* reaction in water in which the ClO⁻ anion oxidizes the Si–H bond of SiF3-H, stepwise oxidation mechanism, 3 additional explicit waters, etchant concentration 1 mol/L: ωB97M-V/SMD//B3LYP-D4 (remark: this method missed its lab check; only the oxidant's O transfer was searched, and its Cl transfer may be much faster) effective activation Gibbs energy at 25 °C (maximum rise above the lowest preceding minimum, reactants and off-path minima included) 67.5 kJ/mol, per-bond log10 TST rate (rate in s⁻¹) for 1 M etchant at T = 25 °C 1.0, dilute-limit log k at 25 °C (k = second-order Eyring rate constant per bond in M⁻¹ s⁻¹) 6.1
* cleavage of the Ge–O bond by aqueous OH⁻ in the Ge(OH)3-OGe(OH)3 cluster model of GeO2, 1 M etchant, 6 more waters treated explicitly, associative channel: r2SCAN-D4/SMD//B3LYP-D4 (remark: this method missed its lab check) overall free-energy barrier ΔG‡ (25 °C, largest climb from the reactants or any earlier minimum) 23.0 kJ/mol, per-bond log10 TST rate (rate in s⁻¹) for 1 M etchant at T = 25 °C 8.8
* aqueous oxidation of the Si-P bond of SiH2(OH)-PH2 (a cluster model of phosphorus-doped silicon) by H2SO5, 3 additional explicit waters, 1 M preassociated etchant, alternative (not the lowest) path, multistep oxidation: ωB97M-V/SMD//B3LYP-D4 (remark: this method missed its lab check) overall free-energy barrier ΔG‡ (25 °C, largest climb from the reactants or any earlier minimum) 91.0 kJ/mol
* the aqueous cleavage of the Si-O bond of SiF2-O in the ring SiF2O(SiH2O)3 (a cluster model of SiO2) by H3PO4, 3 further explicit waters, etchant at 1 mol/L, associative path: r2SCAN-D4/SMD//B3LYP-D4 (remark: this method missed its lab check) overall free-energy barrier ΔG‡ (25 °C, largest climb from the reactants or any earlier minimum) 55.6 kJ/mol, per-bond log10 TST rate (rate in s⁻¹) for 1 M etchant at T = 25 °C 3.1
* aqueous-phase Si–O bond breaking by HF in the Si(OH)3-OC2H5 cluster modelling deposited SiO2, extra explicit waters: 3, etchant: 1 M, mechanism: associative, path: alternative to the lowest found: ωB97M-V/SMD//B3LYP-D4 (remark: this method missed its lab check) overall free-energy barrier ΔG‡ (25 °C, largest climb from the reactants or any earlier minimum) 65.8 kJ/mol
* aqueous-phase oxidation of GaCl2(H2O)-AsH2 (a model cluster for GaAs) with Br2 at the Ga-As bond, stepwise oxidation mechanism, 3 additional explicit waters, etchant concentration 1 mol/L: ωB97M-V/C-PCM//B3LYP-D4 (remark: this method missed its lab check; the metal has fewer neighbors than in many solids, so may react far more easily than its film; the metal may hold too few waters; ωB97M-V's barriers on metals are below measured ones) overall free-energy barrier ΔG‡ (25 °C, largest climb from the reactants or any earlier minimum) 2.7 kJ/mol, per-bond log10 TST rate (rate in s⁻¹) for 1 M etchant at T = 25 °C 12.3
* cleavage of the In–N bond by aqueous HF2⁻ in the In(OH)2(H2O)-NHIn(OH)2(H2O) cluster model of InN, 3 additional explicit H₂O, etchant at 1 mol L⁻¹, path starting with binding of the new group at the metal center: ωB97M-V/C-PCM//B3LYP-D4 (remark: this method missed its lab check; the metal has fewer neighbors than in many solids, so may react far more easily than its film; the metal may hold too few waters; ωB97M-V's barriers on metals are below measured ones; forms with a further bridge, which can be much lower, were left out) overall free-energy barrier ΔG‡ (25 °C, largest climb from the reactants or any earlier minimum) 58.0 kJ/mol, per-bond log10 TST rate (rate in s⁻¹) for 1 M etchant at T = 25 °C 2.6
* hydrolytic cleavage of the gallium–nitrogen bond of the GaN model compound GaCl2(H2O)-NHGa(OH)2(H2O) by H3O⁺ in aqueous acid, hydrolysis reaction, 3 additional explicit waters, etchant concentration 1 mol/L: ωB97M-V/SMD//B3LYP-D4 (remark: this method missed its lab check; the metal has fewer neighbors than in many solids, so may react far more easily than its film; the metal may hold too few waters; ωB97M-V's barriers on metals are below measured ones; forms with a further bridge, which can be much lower, were left out) overall free-energy barrier ΔG‡ (25 °C, largest climb from the reactants or any earlier minimum) 71.2 kJ/mol, per-bond log10 TST rate (rate in s⁻¹) for 1 M etchant at T = 25 °C 0.3